At the HSE06 level, S_Cl in tetragonal Cs2AgAuCl2Br4 [I4/mmm] (1-in-8 replacement) (remark: doubtful: it includes the strain energy of another functional's geometry) shows a ΔE_sub of 3.0 eV.
At the HSE06 level, the tetragonal Y4IrAg3(110) surface [P4/mmm] (thickness t = 9.9 Å) shows a work function φ of 3.3 eV.
At the SevenNet-0 (machine-learned potential) level, F substituting for O (next to 2 Al and 1 Pt) in PtAlO4 [I41md] (1 in 16) shows a ΔE_sub of -1.9 eV.
At the r2SCAN level, Zn_Al in low-cristobalite aluminum phosphate [C2221] (1-in-4 replacement) (remark: doubtful) shows a ΔE_sub of 7.0 eV.
At the r²SCAN+rVV10 level, hexagonal Ca2Ag [P-62m] (remark: doubtful: it includes the strain energy of another functional's geometry) shows an enthalpy of formation of -0.2 eV atom⁻¹.
According to PET-OMat-S+D3(BJ) (machine-learned potential), orthorhombic BiSbSe3 [Pmn21] has an enthalpy of formation of -0.3 eV atom⁻¹.
At the r2SCAN level, Au_Ni in inverse spinel nickel ferrite [Imma] (1-in-4 replacement) (remark: doubtful: two programs disagree under PBEsol) shows a total magnetization of the cell of 45 μ_B.
According to HSE06, rhombohedral aluminum [R-3m] has a calculated band gap of 0.0 eV. As measured, Al (phase not stated) has a band gap of 0 eV (a metal, no gap).
At the HSE06 level, tetragonal RhPt [P4/nmm] (remark: doubtful: it includes the strain energy of another functional's geometry) shows an enthalpy of formation of 0.0 eV atom⁻¹.
According to r2SCAN, tetragonal SrRh2Zn2 [I4/mmm] has a cell parameter a of 4.270 Å and a cell parameter along the c axis of 20.73 Å.
According to HSE06, the monoclinic MgSbSe2I(100) surface [C2/m] (thickness t = 19.8 Å) has a VBM depth below vacuum of 5.9 eV.
According to PBEsol, monoclinic Co5NiAl6 [P2/m] has a D(E) averaged from about 0.4 eV below to about 0.4 eV above EF of 0.543 states/eV per atom.